{"compound": "monoclinic hafnia", "space_group": "P21/c", "system": "Cu–La defect pair (Cu_i–La_Hf), charge +1, spin 1/2, about C1 symmetry, nucleus: Hf with 7 O at 2.05 to 2.23 Å and 1 Cu at 2.56 Å, 2.56 Å from the atom with the most spin", "method": "DD-PBE0 on HSE06 geometries", "remark": "hardly checked against measurements for such a metal; the isotropic part lacks core polarization", "isotropic hyperfine coupling constant of ¹⁷⁷Hf [MHz]": -5.51, "dipolar ¹⁷⁷Hf hyperfine coupling constant T (A∥ = a_iso + 2T) [MHz]": -0.28}
{"compound": "ordered Hf0.5Zr0.5O2", "space_group": "Pc", "system": "W–Ga defect pair (W_Hf–Ga_Hf), polar orthorhombic phase, Hf and Zr in alternate (001) planes, charge 0, spin 1/2, about C1 symmetry, nucleus: Hf with 7 O at 2.02 to 2.27 Å, 3.77 Å from the atom with the most spin", "method": "r²SCAN on HSE06 geometries", "remark": "hardly checked against measurements for such a metal; the isotropic part lacks core polarization", "isotropic hyperfine coupling constant of ¹⁷⁷Hf [MHz]": 3.53, "dipolar ¹⁷⁷Hf hyperfine coupling constant T (A∥ = a_iso + 2T) [MHz]": 0.36}
{"compound": "hafnon (hafnium orthosilicate)", "system": "vacancy–P defect pair (V_Hf–P_Si), charge 0, spin 1/2, about C1 symmetry, nucleus: Hf with 8 O at 1.97 to 2.36 Å, 2.36 Å from the atom with the most spin", "method": "r²SCAN on HSE06 geometries", "remark": "this charge is never the stable one; the isotropic part lacks core polarization", "isotropic hyperfine coupling constant of ¹⁷⁷Hf [MHz]": -12.0, "dipolar ¹⁷⁷Hf hyperfine coupling constant T (A∥ = a_iso + 2T) [MHz]": -0.54}